{"formula": "Ba2PdH4", "sg": "Pnma, #62", "xc": "r²SCAN+rVV10", "formation energy with respect to competing phases [meV per atom]": 44}
{"formula": "H2Si2O3", "sg": "C2, #5", "xc": "r²SCAN+D4", "formation energy with respect to competing phases [meV per atom]": 27}
{"formula": "Eu3Sc4O9", "sg": "R3, #146", "xc": "r2SCAN", "formation energy with respect to competing phases [meV per atom]": 62}
{"formula": "HfPt6Ag", "sg": "P4/mmm", "xc": "r2SCAN", "formation energy with respect to competing phases [meV per atom]": 16}
{"formula": "ThN2", "sg": "C2/m, #12", "xc": "r2SCAN", "formation energy with respect to competing phases [meV per atom]": 27}
{"formula": "Ti3Re23Si3", "sg": "R3m, #160", "xc": "r2SCAN", "remark": "with spin-orbit coupling", "formation energy with respect to competing phases [meV per atom]": 41}
{"formula": "Bi2P3N7", "sg": "P-421m, #113", "xc": "r2SCAN", "remark": "with spin-orbit coupling", "formation energy with respect to competing phases [meV per atom]": 126}
{"formula": "CsHf11Bi3", "sg": "P-3m1, #164", "xc": "r²SCAN+rVV10", "formation energy with respect to competing phases [meV per atom]": 109, "cohesive energy of the solid [eV per atom]": 5.53, "electronic DOS g(E_F) [per eV per atom]": 0.71}
{"formula": "LaAsS", "sg": "Pnma, #62", "xc": "r²SCAN+rVV10", "formation energy with respect to competing phases [meV per atom]": -100}
{"formula": "Hf2Zr5B4N4", "sg": "R-3m, #166", "xc": "r2SCAN", "formation energy with respect to competing phases [meV per atom]": 73, "cohesive energy of the solid [eV per atom]": 7.10, "electronic DOS g(E_F) [per eV per atom]": 0.41}
{"formula": "LiTa6Nb12C15S6", "sg": "P-31m, #162", "xc": "r2SCAN", "formation energy with respect to competing phases [meV per atom]": 12, "electronic DOS g(E_F) [per eV per atom]": 0.12}
{"formula": "MgRu4Os2Al2Si7", "sg": "P-1, #2", "xc": "r2SCAN", "formation energy with respect to competing phases [meV per atom]": -9, "cohesive energy of the solid [eV per atom]": 5.80}
{"formula": "Rb3Ba70(BO3)24P23", "sg": "P-3m1", "xc": "r2SCAN", "formation energy with respect to competing phases [meV per atom]": 21}
{"formula": "Mg2Sc2Zr6C3N7", "sg": "Cmmm, #65", "xc": "r2SCAN", "formation energy with respect to competing phases [meV per atom]": 33, "cohesive energy of the solid [eV per atom]": 6.67}
{"formula": "Au2SiO3", "sg": "P41, #76", "xc": "HSE06", "remark": "with spin-orbit coupling", "formation energy with respect to competing phases [meV per atom]": 166}
{"formula": "Rb15Ag8Tb8CuCl48", "sg": "R3m, #160", "xc": "r²SCAN+rVV10", "formation energy with respect to competing phases [meV per atom]": 51}